Simulation summary

## La2Pd6Al [No. 164]
r²SCAN results
N(E) within ~0.2 eV of E_F: 0.279 states/eV per atom

## Pt2NiZn [No. 139]
LDA results
magnetic moment per atom: 0.23 μB per atom

## SrSn5Te6 [No. 12]
HISS results
electron effective mass: 0.14 m₀

## Sr3SeTe2(001) surface [No. 71], 20.6 Å thick layer
PBEsol results
E_vac − E_VBM: 4.29 eV

## Fe5Co3PdNi [No. 99]
PBEsol results
incompressibility: 210 GPa

## ScZr12Zn3 [No. 123]
PBEsol results
N(E) within ~0.4 eV of E_F: 1.026 states/eV per atom

## Cu2CdGeSSe3(010) surface [No. 8], 8.0 Å thick layer
BEEF-vdW results
electron affinity: 4.63 eV

## KSrBr3 [No. 148], V(Sr)×, 30-atom supercell, elemental reference states
PET-OMat-S (machine-learned potential) results
formation energy: 7.26 eV